{"formula": "CaCoS₂O₈", "sg": "C2/m", "case": "uniaxially strained by +0.5% along [100]", "xc": "BEEF-vdW", "net magnetization [Bohr magnetons per atom]": 0.25}
{"formula": "Y4Hf3", "sg": "I4/mmm", "xc": "r2SCAN+SOC", "remark": "doubtful: the average over energy may be far from the value at the Fermi level itself, and can even change the other way", "density of electronic states g(E) within roughly 0.2 eV on either side of the Fermi level [states/eV per atom]": 1.432}
{"formula": "Ti2Cr2CN3", "sg": "Cmm2", "xc": "MACE-MPA-0 (machine-learned potential)", "formation enthalpy [eV/atom]": -1.01}
{"formula": "Ni₂AuAgSn₄", "sg": "P2/m", "xc": "DFT-PBEsol", "remark": "without LO-TO splitting", "highest-frequency Γ mode without LO–TO splitting [cm-1]": 232}